First-principles data

reaction Ru(MeCp)2(g) + 5 chd(g) → Ru(s) + 5 C6H6(g) + 6 C2H4(g), chd: 1,3-cyclohexadiene
functional: ωB97M(2) with measured sublimation enthalpies
remark: the same calculation in ωB97M-V missed its lab check
reaction enthalpy at 298 K: 0.90 eV

reaction Mo((CH3)3CN)2(N(CH3)2)2(g) + 5 chd(g) → Mo(s) + 5 cyclo[CH2CH2CH2CH2CHCH](g) + 2 CH3C(CH2)CH3(g) + 4 HCN(g), chd: 1,3-cyclohexadiene
functional: ωB97M(2) with measured sublimation enthalpies
remark: the same calculation in ωB97M-V missed its lab check
reaction enthalpy at 298 K: 0.28 eV

reaction Ir(MeCp)(cod)(g) + 75/2 N2O(g) → Ir(s) + 14 CO2(g) + 75/2 N2(g) + 19/2 H2O(g), cod: 1,5-cyclooctadiene
functional: ωB97M-V with measured sublimation enthalpies
remark: this method missed its lab check
reaction enthalpy at 298 K: -115.75 eV

reaction Rh(CH2CHCHCH2)Cp(g) + 1/2 CH3CH(CH3)OH(g) → Rh(s) + CpH(g) + 1/2 CH3C(CH2)OH(g) + CH2CHCHCH2(g)
functional: ωB97M(2) with measured sublimation enthalpies
remark: the same calculation in ωB97M-V missed its lab check
reaction enthalpy at 298 K: 0.82 eV